- MoO₂Cl₂, nitrogen-for-oxygen substitution (site 2 of 2) in a sheet, sublattice concentration 1/8: HSEsol calculated largest energy gap near the Fermi level 2.030 eV, calculated HOMO-LUMO gap 1.364 eV, total spin magnetic moment of the cell 1 Bohr magnetons, largest atomic spin magnetic moment 0.410 Bohr magnetons